First-principles data

Crystal & Space group & System & Theory & Remark & Result \\
\hline
Sr$_{2}$MnS$_{4}$ & I4/mmm & biaxially strained by +3.6% in the (001) plane & PW91 & - & D(E) averaged from about 0.2 eV below to about 0.2 eV above E$_{F}$ 0.497 states/eV per atom; degree of spin polarisation around E$_{F}$ 14.37 %; largest local spin magnetic moment μ$_{spin}$ 3.074 Bohr magnetons \\
Mn$_{2}$FeNi & P4/mmm & biaxially strained by +0.5% in the (100) plane & DFT (PBEsol) & doubtful & c lattice constant 3.515 Å; D$_{calc}$ 9.050 g/cm^3; average distance from each atom to its closest neighbor 2.420 Å; minimum first-shell coordination distance d$_{min}$ of Mn 2.420 Å; maximum first-shell Mn–neighbour separation r$_{max}$ 2.459 Å; lattice strain perpendicular to the (100) planes -0.503 % \\
HfTiO4 & Pc & +1% uniaxial strain along [100] & DFT (PBE) & doubtful & hole eff. mass (directional harmonic avg.) 3.072 m₀ \\
HfVO$_{4}$ & Cmmm & - & DFT (PBEsol) & - & unit cell dimension a 6.527 Å; b-axis length 6.589 Å; c lattice constant 3.081 Å; D$_{calc}$ 7.356 g/cm^3; average distance from each atom to its closest neighbor 1.951 Å; minimum first-shell coordination distance d$_{min}$ of V 1.911 Å \\